First-principles data

When Pb2MgS2Se (P-3m1) is calculated with PET-OMAD-S (machine-learned potential), the Voigt–Reuss–Hill shear modulus is 30.11 GPa, the modulus of elasticity (Hill average) is 76.93 GPa, the elastic tensor component C11 is 86.18 GPa, the elastic tensor component C12 is 36.26 GPa, the elastic tensor component C13 is 44.01 GPa and the elastic tensor component C33 is 100.8 GPa. When CoPtW2P4 (P-3m1) is calculated with SevenNet-0 (machine-learned potential) (remark: doubtful: it relaxed to a cell whose proportions differ from the given one's by over 8%), the lowest ω_opt(Γ) (< 0 if imaginary) is 51.90 1/cm. When Au2RbCsO4 (Amm2) is calculated with HSE, the V/N is 23.7 Å^3/atom. When Fe4Al3Ge (P4/mmm) is calculated with AM05, the magnetic moment is 0.20 Bohr magnetons per atom.